Calculations on a Si vacancy near the SiO2/relaxed Si0.75Ge0.25(001) interface (7.9 Å into the Si0.75Ge0.25 from interface 1, at a site bonded to 1 Ge + 3 Si) with DFT-HSE06 (remark: one site in one model; one charge is only metastable; this method missed its lab check) yield a defect level (+1/0) above EV of a-SiO2 of 4.12 eV and a conduction band minimum of amorphous SiO2 minus the (+1/0) charge transition level of 3.35 eV.
Calculations on near-interfacial O_i defect in an a-La2O3/a-SiO2 stack (4.4 Å into the amorphous La2O3 from interface 1, bonded to 2 La + 1 Si at charge +2, bonded to 2 La + 1 Si at charge -2) with DFT-HSE06 (remark: one site in one model; a metastable level; includes a wider rearrangement of the stack; the defect moves or rebonds away from this site; not converged with the cell's size; its depth differs with its charge; this method missed its lab check) yield a defect level (+1/0) above EV of a-SiO2 of 2.79 eV and a conduction band minimum of amorphous SiO2 minus the (+1/0) charge transition level of 4.68 eV.
With DFT-HSE06, we obtain for an O vacancy near the interface of SiO2 on the polar faces of 4H-SiC (model 3) (0.8 Å into the amorphous SiO2 from interface 1, the Si face, (0001), of 4H-SiC against SiO2, at a site bonded to 2 Si) (remark: one site in one model; one charge is only metastable; this method missed its lab check) a defect level (+1/0) above EV of a-SiO2 of 1.46 eV and a conduction band minimum of amorphous SiO2 minus the (+1/0) charge transition level of 6.01 eV.